{"formula": "Ge₃₉Si₁₀Se₁₉.₄S₃₁.₆ glass", "xc": "a learned potential", "density (d) [g/cm3]": 3.592, "total atom concentration [atoms/nm³]": 38.23, "mean coordination number ⟨r⟩": 2.96}